Compound; Space group; System; Method; Remark; Result
(110) tetragonal Sr-Pd-Ag compound Sr₂PdAg surface; P4/mmm; 10.6 Å film; HISS; doubtful: it includes the strain energy of another functional's geometry; surface energy 0.49 J/m²
orthorhombic Hf₂TaMoSi₂ (hafnium tantalum molybdenum silicide); Pmn2₁; -; r²SCAN+SOC; -; theoretical band gap 0.00 eV
(110) monoclinic Fe-Zn-Ga compound Fe₄ZnGa surface; C2/m; 3.5 Å film; HSE06; -; net magnetic moment 2.13 μB per atom
monoclinic Cs₂Sr₂STe₂; C2/m; -; BEEF-vdW; -; formation energy -1.49 eV per atom